DFT results

At the PBEsol+SOC level, VNbCo6 [P-6m2] (on the lattice of VCrCo6) shows a density of electronic states g(E) within roughly 0.2 eV on either side of the Fermi level of 0.826 states/eV per atom.